Simulation summary

According to hybrid DFT (HSE06), NaYMg2S4 (P-3m1) has a computed minimum direct band gap of 4.11 eV.
According to DFT (r2SCAN), tetragonal AgAuZn2 (P4/mmm, #123) has an rms Fermi velocity of 14.68 10⁵ m/s, a plasma frequency along the a axis of 9.28 eV, a plasma frequency along the b axis of 9.28 eV and an unscreened plasma frequency along c of 8.86 eV.
According to r2SCAN+rVV10, a (1 1 0)-oriented tetragonal AgBr2 surface (P4/nmm, #129) has a work function φ of 6.24 eV.
According to DFT (r2SCAN), orthorhombic Hf3RuOs2 (Cmmm, #65) has an intraband plasma energy at the r2SCAN level of 4.00 eV, a r2SCAN resistivity of a square wire of width 8 nm at 300 K of 33.4 μΩ-cm, a r2SCAN electron-phonon resistivity at 77 K in the Ziman approximation of 0.69 μΩ-cm, a Drude relaxation time at 300 K of 63.4 fs, a temperature coefficient of resistivity (TCR) due to electron-phonon scattering at 300 K, calculated with r2SCAN of 0.365 % per K and a resistivity anisotropy ρ_max/ρ_min (r2SCAN) of 1.14.